Relaxed structures from a DFT study of an uncharged 180° domain wall in an SnS-type monolayer of PbGeS2 (Ge and S above, Pb and S below)

They can include metastable forms, forms that only their symmetry keeps from distorting, and reference structures, such as a clean host or a free molecule. Many lattices were held, and may come from another functional.

A free-standing sheet (6 Ge, 6 Pb and 12 S atoms), relaxed in r2SCAN+rVV10:
24
Lattice="4.3608 0 0 0 23.3278 0 0 0 17" pbc="T T F"
Pb 2.496 1.976 7.138
Pb 2.657 5.832 7.146
Pb 2.496 9.688 7.138
Pb 2.261 13.64 7.138
Pb 2.1 17.496 7.146
Pb 2.261 21.352 7.138
S 0.198 0 7.436
S 0.198 11.664 7.436
S 0.286 3.886 7.539
S 0.286 7.778 7.539
S 0.11 15.55 7.539
S 0.11 19.442 7.539
S 2.278 1.913 9.744
S 2.278 9.751 9.744
S 2.48 13.577 9.744
S 2.48 21.415 9.744
Ge 0.198 0 9.776
S 2.314 5.832 9.757
Ge 0.198 11.664 9.776
S 2.443 17.496 9.757
Ge 0.742 3.884 9.896
Ge 0.742 7.78 9.896
Ge 4.015 15.548 9.896
Ge 4.015 19.444 9.896

A free-standing sheet (6 Ge, 6 Pb and 12 S atoms), relaxed in r2SCAN+rVV10:
24
Lattice="4.3608 0 0 0 23.3278 0 0 0 17" pbc="T T F"
Pb 2.509 1.944 7.117
Pb 2.509 5.832 7.117
Pb 2.509 9.72 7.117
Pb 2.509 13.608 7.117
Pb 2.509 17.496 7.117
Pb 2.509 21.384 7.117
S 0.085 0 7.523
S 0.085 3.888 7.523
S 0.085 7.776 7.523
S 0.085 11.664 7.523
S 0.085 15.552 7.523
S 0.085 19.44 7.523
S 2.069 1.944 9.727
S 2.069 5.832 9.727
S 2.069 9.72 9.727
S 2.069 13.608 9.727
S 2.069 17.496 9.727
S 2.069 21.384 9.727
Ge 0.491 0 9.883
Ge 0.491 3.888 9.883
Ge 0.491 7.776 9.883
Ge 0.491 11.664 9.883
Ge 0.491 15.552 9.883
Ge 0.491 19.44 9.883

A free-standing sheet (6 Ge, 6 Pb and 12 S atoms), relaxed in r2SCAN+rVV10:
24
Lattice="4.3608 0 0 0 23.3278 0 0 0 17" pbc="T T F"
Pb 2.626 5.836 7.127
Pb 2.626 9.716 7.127
Pb 2.131 17.5 7.127
Pb 2.131 21.38 7.127
Pb 2.379 1.944 7.153
Pb 2.379 13.608 7.153
S 0.274 3.892 7.513
S 0.297 7.776 7.497
S 0.274 11.66 7.513
S 0.123 15.556 7.513
S 0.1 19.44 7.497
S 0.123 23.324 7.513
S 2.286 5.849 9.74
S 2.286 9.703 9.74
S 2.471 17.513 9.74
S 2.471 21.366 9.74
S 2.379 1.944 9.76
S 2.379 13.608 9.76
Ge 4.065 -0.002 9.858
Ge 0.692 3.89 9.858
Ge 0.693 7.776 9.864
Ge 0.692 11.662 9.858
Ge 4.065 15.554 9.858
Ge 4.064 19.44 9.864

A free-standing sheet (10 Ge, 10 Pb and 20 S atoms), relaxed in r2SCAN+rVV10:
40
Lattice="4.3608 0 0 0 38.8796 0 0 0 17" pbc="T T F"
Pb 2.711 5.836 7.124
Pb 2.741 9.72 7.086
Pb 2.711 13.604 7.124
Pb 2.046 25.276 7.124
Pb 2.016 29.16 7.086
Pb 2.046 33.044 7.124
Pb 2.508 1.977 7.163
Pb 2.508 17.462 7.163
Pb 2.25 21.417 7.163
Pb 2.25 36.902 7.163
S 0.198 0 7.47
S 0.318 7.773 7.489
S 0.318 11.666 7.489
S 0.198 19.44 7.47
S 0.078 27.213 7.489
S 0.078 31.106 7.489
S 0.288 3.881 7.554
S 0.288 15.559 7.554
S 0.109 23.321 7.554
S 0.109 34.999 7.554
S 2.311 5.869 9.732
S 2.309 9.72 9.695
S 2.311 13.571 9.732
S 2.446 25.308 9.732
S 2.448 29.16 9.695
S 2.446 33.011 9.732
Ge 0.198 0 9.807
S 2.274 1.926 9.769
S 2.274 17.513 9.769
Ge 0.198 19.44 9.807
S 2.483 21.366 9.769
S 2.483 36.953 9.769
Ge 0.751 3.907 9.906
Ge 0.72 7.793 9.859
Ge 0.72 11.647 9.859
Ge 0.751 15.532 9.906
Ge 4.006 23.347 9.906
Ge 4.037 27.232 9.859
Ge 4.037 31.087 9.859
Ge 4.006 34.972 9.906

A free-standing sheet (10 Ge, 10 Pb and 20 S atoms), relaxed in r2SCAN+rVV10:
40
Lattice="4.3608 0 0 0 38.8796 0 0 0 17" pbc="T T F"
Pb 2.51 1.944 7.118
Pb 2.51 5.832 7.118
Pb 2.51 9.72 7.118
Pb 2.51 13.608 7.118
Pb 2.51 17.496 7.118
Pb 2.51 21.384 7.118
Pb 2.51 25.272 7.118
Pb 2.51 29.16 7.118
Pb 2.51 33.048 7.118
Pb 2.51 36.936 7.118
S 0.085 0 7.521
S 0.085 3.888 7.521
S 0.085 7.776 7.521
S 0.085 11.664 7.521
S 0.085 15.552 7.521
S 0.085 19.44 7.521
S 0.085 23.328 7.521
S 0.085 27.216 7.521
S 0.085 31.104 7.521
S 0.085 34.992 7.521
S 2.069 1.944 9.727
S 2.069 5.832 9.727
S 2.069 9.72 9.727
S 2.069 13.608 9.727
S 2.069 17.496 9.727
S 2.069 21.384 9.727
S 2.069 25.272 9.727
S 2.069 29.16 9.727
S 2.069 33.048 9.727
S 2.069 36.936 9.727
Ge 0.49 0 9.884
Ge 0.49 3.888 9.884
Ge 0.49 7.776 9.884
Ge 0.49 11.664 9.884
Ge 0.49 15.552 9.884
Ge 0.49 19.44 9.884
Ge 0.49 23.328 9.884
Ge 0.49 27.216 9.884
Ge 0.49 31.104 9.884
Ge 0.49 34.992 9.884

A free-standing sheet (10 Ge, 10 Pb and 20 S atoms), relaxed in r2SCAN+rVV10:
40
Lattice="4.3608 0 0 0 38.8796 0 0 0 17" pbc="T T F"
Pb 2.651 5.834 7.144
Pb 2.729 9.72 7.075
Pb 2.729 13.608 7.075
Pb 2.651 17.493 7.144
Pb 2.107 25.274 7.144
Pb 2.028 29.16 7.075
Pb 2.028 33.048 7.075
Pb 2.107 36.933 7.144
Pb 2.379 1.944 7.205
Pb 2.379 21.384 7.205
S 0.305 7.771 7.492
S 0.311 11.664 7.466
S 0.305 15.557 7.492
S 0.092 27.211 7.492
S 0.085 31.104 7.466
S 0.092 34.996 7.492
S 0.122 -0.002 7.558
S 0.274 3.89 7.558
S 0.274 19.438 7.558
S 0.122 23.329 7.558
S 2.302 9.74 9.685
S 2.302 13.588 9.685
S 2.455 29.179 9.685
S 2.455 33.028 9.685
S 2.379 1.944 9.811
S 2.286 5.88 9.754
Ge 0.716 11.664 9.835
S 2.286 17.448 9.754
S 2.379 21.384 9.811
S 2.471 25.32 9.754
Ge 4.041 31.104 9.835
S 2.471 36.887 9.754
Ge 0.701 3.906 9.9
Ge 0.706 7.816 9.858
Ge 0.706 15.511 9.858
Ge 0.701 19.422 9.9
Ge 4.056 23.346 9.9
Ge 4.051 27.256 9.858
Ge 4.051 34.951 9.858
Ge 4.056 38.861 9.9

A free-standing sheet (6 Ge, 6 Pb and 12 S atoms), relaxed in PBEsol:
24
Lattice="4.2023 0 0 0 23.5915 0 0 0 17" pbc="T T F"
Pb 2.358 1.983 7.164
Pb 2.436 5.898 7.177
Pb 2.358 9.812 7.164
Pb 2.227 13.779 7.164
Pb 2.148 17.694 7.177
Pb 2.227 21.608 7.164
S 0.191 0 7.408
S 0.191 11.796 7.408
S 0.262 3.937 7.493
S 0.262 7.859 7.493
S 0.12 15.733 7.493
S 0.12 19.655 7.493
Ge 0.191 0 9.771
S 2.22 1.931 9.784
S 2.226 5.898 9.806
S 2.22 9.865 9.784
Ge 0.191 11.796 9.771
S 2.364 13.727 9.784
S 2.359 17.694 9.806
S 2.364 21.661 9.784
Ge 0.624 3.921 9.858
Ge 0.624 7.875 9.858
Ge 3.96 15.717 9.858
Ge 3.96 19.671 9.858

A free-standing sheet (6 Ge, 6 Pb and 12 S atoms), relaxed in PBEsol:
24
Lattice="4.2023 0 0 0 23.5915 0 0 0 17" pbc="T T F"
Pb 2.353 1.966 7.156
Pb 2.353 5.898 7.156
Pb 2.353 9.83 7.156
Pb 2.353 13.762 7.156
Pb 2.353 17.694 7.156
Pb 2.353 21.626 7.156
S 0.122 0 7.471
S 0.122 3.932 7.471
S 0.122 7.864 7.471
S 0.122 11.796 7.471
S 0.122 15.728 7.471
S 0.122 19.66 7.471
Ge 0.44 0 9.844
S 2.052 1.966 9.782
Ge 0.44 3.932 9.844
S 2.052 5.898 9.782
Ge 0.44 7.864 9.844
S 2.052 9.83 9.782
Ge 0.44 11.796 9.844
S 2.052 13.762 9.782
Ge 0.44 15.728 9.844
S 2.052 17.694 9.782
Ge 0.44 19.66 9.844
S 2.052 21.626 9.782

A free-standing sheet (6 Ge, 6 Pb and 12 S atoms), relaxed in PBEsol:
24
Lattice="4.2023 0 0 0 23.5915 0 0 0 17" pbc="T T F"
Pb 2.292 1.966 7.178
Pb 2.416 5.905 7.161
Pb 2.416 9.823 7.161
Pb 2.292 13.762 7.178
Pb 2.168 17.701 7.161
Pb 2.168 21.619 7.161
S 0.24 3.939 7.462
S 0.264 7.864 7.47
S 0.24 11.789 7.462
S 0.142 15.734 7.462
S 0.119 19.66 7.47
S 0.142 23.585 7.462
Ge 4.031 0.01 9.823
S 2.292 1.966 9.799
Ge 0.553 3.922 9.823
S 2.202 5.902 9.788
Ge 0.591 7.864 9.845
S 2.202 9.826 9.788
Ge 0.553 11.805 9.823
S 2.292 13.762 9.799
Ge 4.031 15.718 9.823
S 2.382 17.697 9.788
Ge 3.993 19.66 9.845
S 2.382 21.622 9.788

A free-standing sheet (10 Ge, 10 Pb and 20 S atoms), relaxed in PBEsol:
40
Lattice="4.2023 0 0 0 39.3192 0 0 0 17" pbc="T T F"
Pb 2.367 1.986 7.158
Pb 2.478 5.905 7.169
Pb 2.501 9.83 7.168
Pb 2.478 13.755 7.169
Pb 2.367 17.674 7.158
Pb 2.217 21.645 7.158
Pb 2.106 25.564 7.169
Pb 2.083 29.489 7.168
Pb 2.106 33.415 7.169
Pb 2.217 37.333 7.158
S 0.191 0 7.402
S 0.191 19.66 7.402
S 0.264 3.937 7.486
S 0.282 7.864 7.478
S 0.282 11.795 7.478
S 0.264 15.723 7.486
S 0.118 23.597 7.486
S 0.1 27.524 7.478
S 0.1 31.455 7.478
S 0.118 35.382 7.486
Ge 0.191 0 9.764
S 2.22 1.934 9.778
S 2.222 5.909 9.796
S 2.218 9.83 9.793
S 2.222 13.751 9.796
S 2.22 17.726 9.778
Ge 0.191 19.66 9.764
S 2.364 21.593 9.778
S 2.363 25.568 9.796
S 2.367 29.489 9.793
S 2.363 33.411 9.796
S 2.364 37.386 9.778
Ge 0.628 3.924 9.851
Ge 0.601 7.867 9.855
Ge 0.601 11.793 9.855
Ge 0.628 15.735 9.851
Ge 3.956 23.584 9.851
Ge 3.983 27.526 9.855
Ge 3.983 31.453 9.855
Ge 3.956 35.395 9.851

A free-standing sheet (10 Ge, 10 Pb and 20 S atoms), relaxed in PBEsol:
40
Lattice="4.2023 0 0 0 39.3192 0 0 0 17" pbc="T T F"
Pb 2.353 1.966 7.157
Pb 2.353 5.898 7.157
Pb 2.353 9.83 7.157
Pb 2.353 13.762 7.157
Pb 2.353 17.694 7.157
Pb 2.353 21.626 7.157
Pb 2.353 25.557 7.157
Pb 2.353 29.489 7.157
Pb 2.353 33.421 7.157
Pb 2.353 37.353 7.157
S 0.122 0 7.47
S 0.122 3.932 7.47
S 0.122 7.864 7.47
S 0.122 11.796 7.47
S 0.122 15.728 7.47
S 0.122 19.66 7.47
S 0.122 23.592 7.47
S 0.122 27.523 7.47
S 0.122 31.455 7.47
S 0.122 35.387 7.47
Ge 0.44 0 9.845
S 2.052 1.966 9.782
Ge 0.44 3.932 9.845
S 2.052 5.898 9.782
Ge 0.44 7.864 9.845
S 2.052 9.83 9.782
Ge 0.44 11.796 9.845
S 2.052 13.762 9.782
Ge 0.44 15.728 9.845
S 2.052 17.694 9.782
Ge 0.44 19.66 9.845
S 2.052 21.626 9.782
Ge 0.44 23.592 9.845
S 2.052 25.557 9.782
Ge 0.44 27.523 9.845
S 2.052 29.489 9.782
Ge 0.44 31.455 9.845
S 2.052 33.421 9.782
Ge 0.44 35.387 9.845
S 2.052 37.353 9.782

A free-standing sheet (10 Ge, 10 Pb and 20 S atoms), relaxed in PBEsol:
40
Lattice="4.2023 0 0 0 39.3192 0 0 0 17" pbc="T T F"
Pb 2.489 9.832 7.149
Pb 2.489 13.759 7.149
Pb 2.095 29.492 7.149
Pb 2.095 33.419 7.149
Pb 2.292 1.966 7.19
Pb 2.435 5.908 7.165
Pb 2.435 17.683 7.165
Pb 2.292 21.626 7.19
Pb 2.149 25.568 7.165
Pb 2.149 37.343 7.165
S 0.241 3.939 7.47
S 0.27 7.866 7.465
S 0.274 11.796 7.457
S 0.27 15.726 7.465
S 0.241 19.653 7.47
S 0.141 23.598 7.47
S 0.112 27.525 7.465
S 0.108 31.455 7.457
S 0.112 35.386 7.465
S 0.141 39.312 7.47
Ge 4.028 0.005 9.83
S 2.292 1.966 9.81
Ge 0.557 3.927 9.83
S 2.2 5.914 9.791
Ge 0.593 7.878 9.841
S 2.211 9.838 9.776
Ge 0.592 11.796 9.834
S 2.211 13.753 9.776
Ge 0.593 15.714 9.841
S 2.2 17.678 9.791
Ge 0.557 19.664 9.83
S 2.292 21.626 9.81
Ge 4.028 23.587 9.83
S 2.384 25.573 9.791
Ge 3.992 27.537 9.841
S 2.374 29.498 9.776
Ge 3.992 31.455 9.834
S 2.374 33.413 9.776
Ge 3.992 35.373 9.841
S 2.384 37.337 9.791

A free-standing sheet (6 Ge, 6 Pb and 12 S atoms), relaxed in LDA:
24
Lattice="4.1404 0 0 0 23.3743 0 0 0 17" pbc="T T F"
Pb 2.318 1.965 7.153
Pb 2.388 5.844 7.162
Pb 2.318 9.722 7.153
Pb 2.198 13.652 7.153
Pb 2.129 17.531 7.162
Pb 2.198 21.409 7.153
S 0.188 0 7.435
S 0.188 11.687 7.435
S 0.249 3.902 7.522
S 0.249 7.786 7.522
S 0.127 15.589 7.522
S 0.127 19.473 7.522
Ge 0.188 0 9.785
S 2.2 1.915 9.766
S 2.205 5.844 9.784
S 2.2 9.772 9.766
Ge 0.188 11.687 9.785
S 2.317 13.602 9.766
S 2.312 17.531 9.784
S 2.317 21.459 9.766
Ge 0.598 3.888 9.87
Ge 0.598 7.8 9.87
Ge 3.918 15.575 9.87
Ge 3.918 19.487 9.87

A free-standing sheet (6 Ge, 6 Pb and 12 S atoms), relaxed in LDA:
24
Lattice="4.1404 0 0 0 23.3743 0 0 0 17" pbc="T T F"
Pb 2.31 1.948 7.144
Pb 2.31 5.844 7.144
Pb 2.31 9.739 7.144
Pb 2.31 13.635 7.144
Pb 2.31 17.531 7.144
Pb 2.31 21.426 7.144
S 0.118 0 7.5
S 0.118 3.896 7.5
S 0.118 7.791 7.5
S 0.118 11.687 7.5
S 0.118 15.583 7.5
S 0.118 19.479 7.5
S 2.038 1.948 9.763
S 2.038 5.844 9.763
S 2.038 9.739 9.763
S 2.038 13.635 9.763
S 2.038 17.531 9.763
S 2.038 21.426 9.763
Ge 0.428 0 9.856
Ge 0.428 3.896 9.856
Ge 0.428 7.791 9.856
Ge 0.428 11.687 9.856
Ge 0.428 15.583 9.856
Ge 0.428 19.479 9.856

A free-standing sheet (6 Ge, 6 Pb and 12 S atoms), relaxed in LDA:
24
Lattice="4.1404 0 0 0 23.3743 0 0 0 17" pbc="T T F"
Pb 2.37 5.851 7.15
Pb 2.37 9.731 7.15
Pb 2.147 17.539 7.15
Pb 2.147 21.419 7.15
Pb 2.258 1.948 7.167
Pb 2.258 13.635 7.167
S 0.23 3.903 7.485
S 0.253 7.791 7.506
S 0.23 11.68 7.485
S 0.146 15.59 7.485
S 0.124 19.479 7.506
S 0.146 23.367 7.485
Ge 4 0.006 9.832
S 2.258 1.948 9.779
Ge 0.517 3.89 9.832
S 2.186 5.843 9.77
S 2.186 9.74 9.77
Ge 0.517 11.693 9.832
S 2.258 13.635 9.779
Ge 4 15.577 9.832
S 2.33 17.53 9.77
S 2.33 21.427 9.77
Ge 0.579 7.791 9.862
Ge 3.938 19.479 9.862

A free-standing sheet (10 Ge, 10 Pb and 20 S atoms), relaxed in LDA:
40
Lattice="4.1404 0 0 0 38.9571 0 0 0 17" pbc="T T F"
Pb 2.327 1.967 7.146
Pb 2.327 17.511 7.146
Pb 2.19 21.446 7.146
Pb 2.19 36.99 7.146
Pb 2.428 5.851 7.157
Pb 2.451 9.739 7.158
Pb 2.428 13.628 7.157
Pb 2.089 25.329 7.157
Pb 2.066 29.218 7.158
Pb 2.089 33.106 7.157
S 0.188 0 7.426
S 0.188 19.479 7.426
S 0.253 3.903 7.512
S 0.271 7.793 7.51
S 0.271 11.686 7.51
S 0.253 15.576 7.512
S 0.123 23.381 7.512
S 0.106 27.271 7.51
S 0.106 31.164 7.51
S 0.123 35.054 7.512
Ge 0.188 0 9.777
S 2.199 1.918 9.758
S 2.201 5.852 9.776
S 2.198 9.739 9.777
S 2.201 13.627 9.776
S 2.199 17.56 9.758
Ge 0.188 19.479 9.777
S 2.318 21.397 9.758
S 2.316 25.331 9.776
S 2.319 29.218 9.777
S 2.316 33.105 9.776
S 2.318 37.039 9.758
Ge 0.6 3.891 9.861
Ge 0.583 7.794 9.869
Ge 0.583 11.685 9.869
Ge 0.6 15.588 9.861
Ge 3.916 23.37 9.861
Ge 3.934 27.273 9.869
Ge 3.934 31.163 9.869
Ge 3.916 35.066 9.861

A free-standing sheet (10 Ge, 10 Pb and 20 S atoms), relaxed in LDA:
40
Lattice="4.1404 0 0 0 38.9571 0 0 0 17" pbc="T T F"
Pb 2.31 1.948 7.144
Pb 2.31 5.844 7.144
Pb 2.31 9.739 7.144
Pb 2.31 13.635 7.144
Pb 2.31 17.531 7.144
Pb 2.31 21.426 7.144
Pb 2.31 25.322 7.144
Pb 2.31 29.218 7.144
Pb 2.31 33.114 7.144
Pb 2.31 37.009 7.144
S 0.118 0 7.499
S 0.118 3.896 7.499
S 0.118 7.791 7.499
S 0.118 11.687 7.499
S 0.118 15.583 7.499
S 0.118 19.479 7.499
S 0.118 23.374 7.499
S 0.118 27.27 7.499
S 0.118 31.166 7.499
S 0.118 35.061 7.499
S 2.037 1.948 9.763
S 2.037 5.844 9.763
S 2.037 9.739 9.763
S 2.037 13.635 9.763
S 2.037 17.531 9.763
S 2.037 21.426 9.763
S 2.037 25.322 9.763
S 2.037 29.218 9.763
S 2.037 33.114 9.763
S 2.037 37.009 9.763
Ge 0.427 0 9.857
Ge 0.427 3.896 9.857
Ge 0.427 7.791 9.857
Ge 0.427 11.687 9.857
Ge 0.427 15.583 9.857
Ge 0.427 19.479 9.857
Ge 0.427 23.374 9.857
Ge 0.427 27.27 9.857
Ge 0.427 31.166 9.857
Ge 0.427 35.061 9.857

A free-standing sheet (10 Ge, 10 Pb and 20 S atoms), relaxed in LDA:
40
Lattice="4.1404 0 0 0 38.9571 0 0 0 17" pbc="T T F"
Pb 2.44 9.742 7.144
Pb 2.44 13.632 7.144
Pb 2.077 29.221 7.144
Pb 2.077 33.11 7.144
Pb 2.258 1.948 7.172
Pb 2.389 5.855 7.15
Pb 2.389 17.519 7.15
Pb 2.258 21.426 7.172
Pb 2.128 25.334 7.15
Pb 2.128 36.997 7.15
S 0.231 3.904 7.487
S 0.26 7.795 7.5
S 0.265 11.687 7.495
S 0.26 15.58 7.5
S 0.231 19.471 7.487
S 0.145 23.382 7.487
S 0.116 27.273 7.5
S 0.111 31.166 7.495
S 0.116 35.058 7.5
S 0.145 38.949 7.487
Ge 3.997 0.002 9.834
S 2.258 1.948 9.783
Ge 0.52 3.893 9.834
S 2.184 5.853 9.769
S 2.192 9.746 9.764
S 2.192 13.628 9.764
S 2.184 17.522 9.769
Ge 0.52 19.481 9.834
S 2.258 21.426 9.783
Ge 3.997 23.372 9.834
S 2.333 25.331 9.769
S 2.325 29.225 9.764
S 2.325 33.107 9.764
S 2.333 37 9.769
Ge 0.578 7.801 9.858
Ge 0.576 11.687 9.855
Ge 0.578 15.573 9.858
Ge 3.939 27.28 9.858
Ge 3.941 31.166 9.855
Ge 3.939 35.051 9.858
